Simulation summary

| Compound | Symmetry | Case | Method | Remark | Result |
|---|---|---|---|---|---|
| monoclinic HfO2 | P21/c | Sc on Hf's site next to interstitial H, net spin 1 μB at charge +1 and 0 μB at charge 0 | DD-r2SCAN | such values missed their lab check | vertical emission energy if radiative (electron capture at charge +1) 4.37 eV |
| silicon | - | Nb$_{\mathrm{i}}$, net spin 1 μB at charge 0 and 0 μB at charge -1 | r2SCAN | such energies were too low in their lab check | vertical emission energy if radiative (electron capture at charge 0) 0.07 eV; vertical photoionization energy (electron release from charge -1) 0.19 eV; vertical emission energy if radiative (hole capture at charge -1) 0.58 eV; vertical photoionization energy (hole release from charge 0) 0.70 eV |
| beta-Si3N4 | P63/m | interstitial H next to interstitial O, net spin 0 μB at charge +1 and 1 μB at charge 0 | r2SCAN | one charge is never the lowest (negative U); such energies were too low in their lab check | vertical emission energy if radiative (electron capture at charge +1) 0.78 eV; vertical photoionization energy (hole release from charge +1) 4.20 eV |
| 4H-SiC | P63mc | Mn on Si's site, on the quasi-cubic site of Si, net spin 3 μB at charge 0 and 4 μB at charge -1 | r2SCAN | such energies were too low in their lab check | vertical emission energy if radiative (electron capture at charge 0) 0.81 eV; vertical photoionization energy (electron release from charge -1) 1.49 eV; vertical emission energy if radiative (hole capture at charge -1) 1.12 eV; vertical photoionization energy (hole release from charge 0) 1.80 eV |